Computed values

Compound & System & Functional & Remark & Thermochemical threshold energy at 0 K [eV] \\
\hline
gas-phase dissociative ionization e⁻ + ZnCl(StBu) → ZnCl⁺ + StBu + 2 e⁻ & - & r2SCAN-D4//ωB97X-D3(BJ) & not checked against measurements & 12.47 \\
gas-phase dissociative electron attachment e⁻ + Cu(NHMe) → Cu⁻ + NHMe & - & r2SCAN-D4//ωB97X-D3(BJ) & not checked against measurements & 0.93 \\
the gas-phase ion-pair formation e⁻ + ZnMe(OtBu) → Zn(OtBu)⁺ + CH3⁻ + e⁻ & - & r2SCAN-D4//ωB97X-D3(BJ) & not checked against measurements & 11.15 \\
gas-phase dissociative ionization e⁻ + InMe3(py) → InMe2(py)⁺ + CH3 + 2 e⁻ & py: pyridine & r2SCAN-D4//ωB97X-D3(BJ) & not checked against measurements & 7.33 \\
the gas-phase dissociative ionization e⁻ + TiH2Cl2 → TiH2Cl + Cl⁺ + 2 e⁻ & - & CCSD(T)//ωB97X-D3(BJ) & not checked against measurements; some of this molecule's thresholds have a large triples correction & 17.38 \\
gas-phase dissociative ionization e⁻ + TeMe → Te⁺ + CH3 + 2 e⁻ & - & PBE0-D3(BJ)//ωB97X-D3(BJ) & not checked against measurements & 11.28 \\
the gas-phase dissociative ionization e⁻ + CHFBr → CFBr + H⁺ + 2 e⁻ & - & PBE0-D3(BJ)//ωB97X-D3(BJ) & not checked against measurements & 17.03 \\
gas-phase ion-pair formation e⁻ + HfCp(OH)3 → Hf(OH)3⁺ + Cp⁻ + e⁻ & - & B2GP-PLYP-D3(BJ)//ωB97X-D3(BJ) & not checked against measurements & 8.83 \\
gas-phase electron-impact dissociative ionization WS$_{2}$ + e⁻ → S⁺ + WS + 2e⁻ & - & PBE0-D3(BJ)//ωB97X-D3(BJ) & not checked against measurements; a ground state's spin is unsure & 15.78 \\
the gas-phase dissociative ionization e⁻ + ZrCl3(OPh) → ZrCl2(OPh)⁺ + Cl + 2 e⁻ & - & ωB97M-V//ωB97X-D3(BJ) & not checked against measurements & 12.14 \\
the gas-phase dissociative ionization e⁻ + Ru(MeCp)H → RuH⁺ + MeCp + 2 e⁻ & - & PBE0-D3(BJ)//ωB97X-D3(BJ) & not checked against measurements; a ground state's spin is unsure & 11.84 \\
gas-phase dissociative electron attachment e⁻ + LaMeCl2 → LaMeCl⁻ + Cl & - & ωB97M-V//ωB97X-D3(BJ) & not checked against measurements & 4.37 \\
gas-phase ion-pair formation e⁻ + Mo(NtBu)Cl2 → MoCl2⁻ + NtBu⁺ (rearranged) + e⁻ & - & ωB97M-V//ωB97X-D3(BJ) & not checked against measurements & 8.43 \\
gas-phase dissociative electron attachment e⁻ + AlH2(OiPr) → AlH(OiPr) + H⁻ & - & ωB97M-V//ωB97X-D3(BJ) & not checked against measurements & 2.89 \\
gas-phase dissociative ionization e⁻ + SnH2(py) → SnH(py) + H⁺ + 2 e⁻ & py: pyridine & CCSD(T)//ωB97X-D3(BJ) & not checked against measurements & 16.32 \\
gas-phase DEA channel Mo(CO)5(PH3) + e⁻ → Mo(CO)4(PH3)⁻ + CO & - & PBE0-D3(BJ)//ωB97X-D3(BJ) & not checked against measurements & 0.18 \\
gas-phase ion-pair formation e⁻ + Ru(cod)(CO)3 → Ru(CO)3⁻ + cod⁺ + e⁻ & cod: 1,5-cyclooctadiene & B2GP-PLYP-D3(BJ)//ωB97X-D3(BJ) & not checked against measurements & 9.27 \\
gas-phase dissociative electron attachment e⁻ + Al(CH2SiMe3)Cl2 → AlCl2 + CH2SiMe3⁻ & - & ωB97M-V//ωB97X-D3(BJ) & not checked against measurements & 2.89 \\
gas-phase dissociative electron attachment e⁻ + Co(acac)2 → Co(acac)⁻ + acac & acac: acetylacetonato & r2SCAN-D4//ωB97X-D3(BJ) & not checked against measurements & 3.92 \\
Cl-atom loss on electron ionization of gaseous ScCl$_{2}$ (products: ScCl⁺ + Cl + 2 e⁻) & - & PBE0-D3(BJ)//ωB97X-D3(BJ) & not checked against measurements & 11.39 \\
the gas-phase dissociative electron attachment e⁻ + ZrCl3(OAc) → ZrCl2(OAc) + Cl⁻ & - & r2SCAN-D4//ωB97X-D3(BJ) & not checked against measurements & 1.22 \\
gas-phase dissociative electron attachment e⁻ + B(CH2Ph)Cl2 → B(CH2Ph)Cl⁻ + Cl & - & ωB97M-V//ωB97X-D3(BJ) & not checked against measurements & 4.42 \\
the gas-phase dissociative ionization e⁻ + Mo(cod) → Mo + cod⁺ + 2 e⁻ & cod: 1,5-cyclooctadiene & PBE0-D3(BJ)//ωB97X-D3(BJ) & not checked against measurements & 10.11 \\
gas-phase electron-impact dissociative ionization BH$_{2}$Br + e⁻ → Br⁺ + BH$_{2}$ + 2e⁻ & - & PBE0-D3(BJ)//ωB97X-D3(BJ) & not checked against measurements & 16.29 \\